The Ta<sub>Sn</sub>–Zn<sub>Sn</sub> complex in rutile SnO<sub>2</sub> (charge -1, atom: Ta with 6 O at 1.88 to 2.10 Å, part of the defect) was studied in HSE06 ΔSCF on r2SCAN geometries (remark: such values missed their lab check, which had only other elements; the frozen core may make Ta's shifts 10 to 20% too large), where its Ta 4f XPS chemical shift vs. Ta on the Sn site (q = +1) equals -1.24 eV. A Ta atom (bonded to 6 O at 1.90 to 2.15 Å and 1 N at 2.81 Å; 2.7 Å into the amorphous Ta2O5 from the electrode's outer plane) in a stack of TiN(001)–amorphous Ta<sub>2</sub>O<sub>5</sub>–TiN(001) junction with O added at an areal density of 5.2 nm⁻² was studied in PBEsol ΔSCF on r2SCAN geometries (remark: atoms' shifts narrowly missed their lab check; one small model of the interface; the shift's zero is unsure by a few tenths of an eV), where its tantalum 4f binding energy minus its average over the amorphous Ta<sub>2</sub>O<sub>5</sub> region 3 to 5.5 Å away from the metal equals -0.14 eV, its initial-state term of ΔE<sub>B</sub>(Ta 4f) relative to the mean E<sub>B</sub> at 3–5.5 Å from the metal in the a-Ta<sub>2</sub>O<sub>5</sub> equals 0.08 eV and its screening contribution to the Ta 4f binding energy shift relative to the average at 3–5.5 Å from the metal in amorphous Ta<sub>2</sub>O<sub>5</sub> equals -0.22 eV.